Computed values

Formula; Symmetry; Case; Functional; Remark; Result
ordered GeSe0.25S0.75; P-1; phosphorus on the germanium site, an ordered alloy, on the 2i site with 2 S + 1 Se neighbours at a mean 2.47 Å, with the pure elements as reservoirs; rev-vdW-DF2 with HSE06 band edges; not checked against measurements; "defect formation energy at mid-gap 1.14 eV; q minimizing the formation energy E_f(q) at EF = Eg/2 above the VBM 1 e"
gaseous Ni(CO)(PMe3); -; name: carbonyl(trimethylphosphine)nickel; binary-encounter-Bethe (BEB) theory on G0W0 levels//ωB97X-D3(BJ); not checked against measurements; "Maxwell-averaged electron ionisation rate coefficient ⟨σv⟩ at Te = 2 eV 1.8e-15 m³/s; Maxwell-averaged electron ionisation rate coefficient ⟨σv⟩ at Te = 3 eV 8.4e-15 m³/s; Maxwell-averaged electron ionisation rate coefficient ⟨σv⟩ at Te = 5 eV 3.8e-14 m³/s; Maxwell-averaged electron ionisation rate coefficient ⟨σv⟩ at Te = 10 eV 1.6e-13 m³/s"
Hf_1 on Ta(100); -; -; r2SCAN+rVV10; -; "shortest distance to an Ta atom at the transition state of the lowest-barrier hop 2.50 Å; hTS of the easiest hop (zero at the clean surface's outermost atom) 1.31 Å; Bader charge at the transition state of the lowest-barrier hop 0.35 e; size of the adatom's Hirshfeld spin moment at the activated state of the easiest hop 0.00 Bohr magnetons"
diamond cubic silicon; Fd-3m; platinum–arsenic complex (Pt_Si–As_Si), net spin 1 μB at charge 0 and 2 μB at charge -1; DFT-r2SCAN; "the spin is unsure; one charge would lose its carrier to a band; this method missed its lab check"; "trap level Et − Ev (0/-1) 0.78 eV; trap depth Ec − Et (0/-1) -0.01 eV"
wurtzite ZnO; P63mc; N on O's site next to S on O's site, charge 0, spin 1/2, about Cs symmetry, nucleus: Zn with 3 O at 1.96 Å and 1 S at 2.29 Å, 5.22 Å from the atom with the most spin; DFT-HSE06; the isotropic part lacks core polarization; "zinc-67 hyperfine interaction along the principal axis of weakest coupling 2.30 MHz; ⁶⁷Zn principal hyperfine coupling constant (intermediate in magnitude) 2.48 MHz; largest-magnitude principal value of the ⁶⁷Zn hyperfine tensor 6.57 MHz"
interstitial O near the interface of orthorhombic Hf0.5Zr0.5O2(100) on amorphous Al2O3; -; 0.6 Å into the orthorhombic Hf0.5Zr0.5O2 from interface 1, bonded to 1 Hf + 1 O + 1 Zr at charge 0, bonded to 2 Al + 1 Hf + 1 Zr at charge -2; DFT-r2SCAN; "one site in one model; the defect moves or rebonds away from this site; its depth differs with its charge; the same calculation in HSE06 missed its lab check"; ε(0/-2) above the valence band of orthorhombic-phase Hf0.5Zr0.5O2 1.61 eV
carbon; Fd-3m; tin–nitrogen complex (Sn_C–N_C), in its lowest form at each charge; DFT-HSE06; -; "CTL (0/-1) referenced to the valence band edge, cell volume changed hydrostatically by -1.5% 3.852 eV; CTL (0/-1) referenced to the valence band edge, cell volume changed hydrostatically by +1.5% 3.803 eV; charge transition level ε(0/-1) relative to the VBM at -2% biaxial strain in the (001) plane, most favorable defect orientation 3.446 eV; charge transition level ε(0/-1) relative to the VBM at +2% biaxial strain in the (001) plane, most favorable defect orientation 3.377 eV; ε(0/-1) − E_VBM for the lowest-energy orientation under [110] uniaxial stress at -1% strain 3.659 eV; ε(0/-1) − E_VBM for the lowest-energy orientation under [110] uniaxial stress at +1% strain 3.687 eV"
Ag interstitial in a-Ga2O3; -; charge +1, mean over cells; DFT-r2SCAN; a learned potential made the glass; "Bader charge of Ag at the transition state of migration 0.55 e; total magnetization at the diffusion saddle point 0.0 Bohr magnetons; distance from Ag to its nearest atom at the transition state of migration 2.15 Å; network deformation energy of the glass in the activated state of the diffusion hop 2.26 eV"
Ge(100)-(2×1):H (one H on each dimer atom) after adsorbing 4.7 HCl per nm²; -; 1.28 nm² cell; r2SCAN+rVV10; "a rebuilt layer, which a real surface needn't reach; from a provisional projection"; "initial-state average ICOHP of the back bonds to Ge left unbroken, for surface Ge that gains 1 added Cl neighbors -5.11 eV; final-state average ICOHP of the unbroken back bonds to Ge of surface Ge atoms having 1 added Cl neighbours -5.13 eV"
MoO2Cl2* → MoO2Cl* + Cl* on Mo(321) precovered with 7.2 CO/nm²; -; 1.11 nm² cell; harmonic transition-state theory on optB88-vdW//rev-vdW-DF2; "the same calculation in rev-vdW-DF2 missed its lab check on clean surfaces' barriers; the barrier may be too high, as the path starts above the reactants' lowest state; the surface itself rearranges; the layer rearranges into a higher form than its reference, and a lower one may exist; may be too fast, as any rise to the separated fragments isn't counted"; log10 of the reactive sticking probability at 300 °C, assuming no blocking by the layer 0.0
gas-phase silylation Rh(EtCp)(cod) + SiH4 → Rh(SiH3)(cod) + EtCpH; -; EtCpH: 1-ethylcyclopentadiene, cod: 1,5-cyclooctadiene; ωB97X-D3(BJ); -; "TS entropy at 298 K and 1 bar relative to separated reactants (singlet pathway, step 1 of 2) -132.7 J/(mol K); ΔZPVE (TS minus isolated reactants, singlet PES, step 1 of 2) 5.1 kJ/mol"
Hf0.5Zr0.5O2:Er (Pca2₁, 6.25% cation-site substitution, 1.56% of O sites vacant for charge balance); -; (111) film at -2% biaxial strain, one quasi-random Hf15Zr15Er2O63 cell, uniform polarization reversal with the polar and spacer layers swapping roles; DFT-PBEsol; not checked against measurements; "polarization switching barrier 42.3 meV per formula unit; total energy change on polarization reversal with the dopant configuration frozen 19.0 meV per formula unit; spontaneous polarization Ps (half the switched charge along c) 53.3 μC/cm2"
gaseous ScMe2(OH); -; name: hydroxodimethylscandium; binary-encounter-Bethe (BEB) theory on G0W0 levels//ωB97X-D3(BJ); not checked against measurements; "Maxwell-averaged electron ionisation rate coefficient ⟨σv⟩ at Te = 2 eV 4.9e-16 m³/s; Maxwell-averaged electron ionisation rate coefficient ⟨σv⟩ at Te = 3 eV 3.6e-15 m³/s; Maxwell-averaged electron ionisation rate coefficient ⟨σv⟩ at Te = 5 eV 2.1e-14 m³/s; Maxwell-averaged electron ionisation rate coefficient ⟨σv⟩ at Te = 10 eV 1e-13 m³/s"
gallium zinc oxide (amorphous, 1 Ga per 5 Zn); -; "O atom (bonded to 4 Zn; 3.52 Å from the defect) at interstitial H (charge -1; as a hydroxyl; nearest metals Zn at 2.3 Å, Zn at 2.3 Å, Zn at 2.4 Å, Zn at 2.6 Å and Zn at 2.9 Å)"; DFT-r2SCAN; "such values missed their lab check; a learned potential made the glass; it may ionize in a larger cell; metals trap two of the electrons, and in HSE06 such forms are almost never as stable as charge +1; includes a lasting rearrangement of the glass"; "¹⁷O NMR quadrupolar coupling parameter C_Q -1.87 MHz; electric-field-gradient (EFG) asymmetry η 0.18"
Ta(CH3)3Cl2 adsorbed on H-precovered (17.2 nm⁻²) Al-terminated Al3Ta(110); -; 1.4 nm² cell; rev-vdW-DF2; "the surface itself rearranges; the layer rearranges into a higher form than its reference, and a lower one may exist; the search may have missed a lower arrangement of the layer; may include a further rebuilding of the surface"; "d(Cl_ads–Al_surf), shortest 2.32 Å; d_max(Ta-C) within the adsorbate 2.17 Å; d_max(Ta-Cl) within the adsorbate 2.68 Å"
wurtzite aluminum nitride; P63mc; hydrogen–scandium complex (H_i–Sc_Al), charge 0, spin 1/2, about Cs symmetry, nucleus: N with 4 Al at 1.88 to 1.91 Å, 2.33 Å from the atom with the most spin; DD-PBE0 on HSE06 geometries; this charge is never the stable one; "¹⁴N isotropic hyperfine coupling constant 7.47 MHz; nitrogen-14 anisotropic hyperfine parameter (A∥ − a)/2 3.05 MHz; ¹⁴N nuclear quadrupole coupling constant 0.07 MHz; Voronoi spin population of the atom 0.054 electrons"
TiN(100) with Ir in place of one Ti atom 0.2 Å below the surface; -; -; rev-vdW-DF2; this method missed its lab check on pure metals; "energy to replace one titanium atom with iridium using the elemental solids as reservoirs 5.51 eV; energy change on moving the impurity to this site from an equivalent site 4.2 Å below the surface -1.41 eV"
Si→Sb substitution at the coincident-site-lattice interface of C54 TiSi2(001) and two-layer graphene; -; one solute atom per 0.59 nm², matched at 1:4 surface cells, rotated by 0.1°, graphene strained by -2.8% and -3.4%, with a the shortest axis and c the longest; r2SCAN+rVV10; "the same calculation in r2SCAN missed its lab check; an idealized interface, with no sites tried inside the graphene; the fracture surfaces are metastable"; "Rice-Wang change in work of separation per solute atom, solute on the TiSi2 fracture surface (negative if embrittling) -0.15 eV; solute effect on work of separation, ΔW_sep per unit area, solute on the TiSi2 cleavage surface -0.04 J/m^2"
the reaction Al(CH3)3* → Al(CH3)2* + CH3* on Al/Ir-terminated IrAl(110) precovered with 7.8 Cl per nm²; -; 1.02 nm² cell; harmonic transition-state theory on RPBE//rev-vdW-DF2; "the layer rearranges into a higher form than its reference, and a lower one may exist; any barrier to entering the layer is left out; only an estimate, as no saddle converged"; log10 of the reactive sticking probability at 300 °C, assuming no blocking by the layer -11.9
amorphous In-Ga-Zn-O (In:Ga:Zn = 1:4:1); -; O atom (bonded to 1 In and 2 Ga at 1.81 to 2.10 Å), defect-free, quenched sample 3; HSE06 on r2SCAN geometries; "such values missed their lab check; a learned potential made the glass; the sign means little, as η is near 1"; ¹⁷O NMR quadrupolar coupling parameter C_Q 3.58 MHz
amorphous InGaZnO4 (cooled at 3 K/ps); -; "In atom (bonded to 6 O; to 7 O without the defect; 2.60 Å from the defect) at interstitial H (charge +1; as a hydroxyl; nearest metals In at 2.6 Å, In at 2.6 Å, In at 2.6 Å, Zn at 2.7 Å and Zn at 3.0 Å)"; DFT-r2SCAN; "not checked against measurements; a learned potential made the glass; without the cell's charged background, about 0.2 eV higher per unit of positive charge; with the core hole its sign may differ"; "In 1s binding energy shift in the initial-state approximation, relative to the In mean in the pristine film 0.50 eV; ΔEB(In 1s, initial state) with respect to the same site in the defect-free cell 0.02 eV"
ScAl; Pm-3m; substrate-free layer, 2.39 nm thick, parallel to the (110) plane, 10 atomic layers, 300 K, current along [1-10]; RPBE on rescaled r2SCAN geometries; not checked against measurements; "ballistic Landauer conductance per unit width at μ − EF = -0.2 eV 12.1 G₀/nm; ballistic Landauer conductance per unit width at μ − EF = -0.1 eV 11.7 G₀/nm; ballistic Landauer conductance per unit width at μ − EF = +0.1 eV 11.8 G₀/nm; ballistic Landauer conductance per unit width at μ − EF = +0.2 eV 12.8 G₀/nm"
gaseous Hf(EtCp); -; name: (ethylcyclopentadienyl)hafnium; binary-encounter-Bethe (BEB) theory on G0W0 levels//ωB97X-D3(BJ); not checked against measurements; "total ionisation cross section σ_ion for 50 eV electrons 24.4 Å²; total ionisation cross section σ_ion for 70 eV electrons 24.8 Å²; total ionisation cross section σ_ion for 100 eV electrons 23.4 Å²; total ionisation cross section σ_ion for 200 eV electrons 17.9 Å²; total ionisation cross section σ_ion for 500 eV electrons 10.2 Å²; total ionisation cross section σ_ion for 1000 eV electrons 6.16 Å²"
MoOBr adsorbate on a Mo/Si-terminated (110) slab of tetragonal MoSi2; -; -; optB88-vdW//rev-vdW-DF2; the same calculation in rev-vdW-DF2 missed its lab check; "chemisorption or physisorption energy (negative if bound) -5.45 eV; formation energy ΔEf with respect to solid molybdenum and gaseous HBr, H2O and H2 -2.34 eV"
unbroken Si-O bond near the interface of monoclinic HfO2(001) on top of amorphous SiO2; -; 0.6 Å into the amorphous SiO2 from interface 1, total charge 0, reaction: Si-O + HCl → Si-Cl + H-O; RPBE + transition-state theory with a kT/h prefactor; "one path at one site in one model; the bonds that change differ from those named; an end point may not be fully relaxed; not checked against measurements"; "order of magnitude, log10(k/s⁻¹), of the forward rate with zero-point vibrational energy correction at 125 °C -13.8; order of magnitude, log10(k/s⁻¹), of the forward rate with zero-point vibrational energy correction at 400 °C -2.7; decadic logarithm of the ZPVE-corrected rate constant of the reverse reaction in s⁻¹ at 125 °C 3.1; decadic logarithm of the ZPVE-corrected rate constant of the reverse reaction in s⁻¹ at 400 °C 7.3"
ordered Ga0.75Al0.25P; P-43m; lanthanum on the gallium site, an ordered alloy; r2SCAN with HSE06 band edges; "not converged with the cell's size; less sure for a partly filled d or f shell; a charge may not be stable"; "trap level Et − Ev (+1/0) 0.04 eV; trap depth Ec − Et (+1/0) 2.24 eV"
indium zinc oxide (amorphous, 1 In per 1 Zn); -; "O atom (bonded to 1 In and 3 Zn; 2.59 Å from the defect) at an O vacancy with one H 2.2 Å away (charge -1; as H on metal; the missing O was bonded to 2 In and 1 Zn; the metals nearest to the vacant site are Zn at 1.7 Å, In at 1.7 Å, In at 1.9 Å, Zn at 3.1 Å and Zn at 3.5 Å)"; HSE06 on r2SCAN geometries; "such values missed their lab check; a learned potential made the glass; it may ionize in a larger cell; metals trap two of the electrons, and in HSE06 such forms are almost never as stable as charge +1"; ¹⁷O NMR quadrupolar coupling parameter C_Q 3.88 MHz
bare (111)-oriented silver surface; -; ordered monolayer of the sulfonic acid C10H5F17O3S (R-SO3H → RSO3* + ½ H2, R = 1H,1H,2H,2H-perfluorodecyl), 2.32 molecules per nm², 1 per cell; rev-vdW-DF2; "this kind of calculation missed its lab check; such tilts were far too large"; chain tilt with respect to the substrate normal 56 degrees
ordered Hf0.5Zr0.5O2; Pc; tungsten–silicon complex (W_Hf–Si_Hf), polar orthorhombic phase, Hf and Zr in alternate (001) planes, charge +1, spin 1/2, about C1 symmetry, nucleus: W with 7 O at 1.87 to 2.36 Å, part of the defect and with the most spin; DFT-HSE06; "transition-metal guests' couplings missed their lab check; the orbital term is left out, and may be large; the isotropic part lacks core polarization; in a test radical the isotropic part was over 25% off the all-electron value"; b(¹⁸³W) (hyperfine tensor with A∥ = a + 2b) -35.8 MHz
β-Ga2O3; C2/m; Be on Ga's site next to a vacancy of O, charge +1, on the O site with 3 Ga at 1.84 to 1.94 Å and the Ga site with 4 O at 1.84 to 1.87 Å, atom: O with 1 Be at 1.58 Å and 3 Ga at 2.05 to 2.06 Å, 1.6 Å from the defect; r2SCAN ΔSCF; such values missed their lab check; "O 1s BE shift referenced to the same crystallographic site in the pristine host 0.01 eV; ΔEB(O 1s) relative to the perfect-crystal O site average 0.11 eV; initial-state contribution to the O 1s core-level shift relative to the same site in the perfect crystal -0.20 eV; core-hole screening component of the oxygen 1s XPS chemical shift vs. the same crystallographic site in the defect-free crystal 0.21 eV"
H2* → 2H* step on Ru(10-15) precovered with N,N'-dimethylacetamidinate (Me-amd) at 2.4 per nm²; -; 1.69 nm² cell, Me-amd: N,N'-dimethylacetamidinate; r2SCAN+rVV10//rev-vdW-DF2; "not checked against measurements; an adsorbed state may be short-lived; it may split as it lands"; ΔrE for separately adsorbed species -0.77 eV
the intermediate in the aqueous cleavage of the Si-O bond of Si(OH)3-OH by acid hydrolysis with H3O⁺; -; "1 further explicit water, etchant at 1 mol/L, associative path; at this point: adduct"; ωB97M-V/SMD//B3LYP-D4; -; "WBI(Si–O_leaving) 0.46; IAO charge on the central Si atom 1.92 e; q_IAO(leaving O) -0.70 e"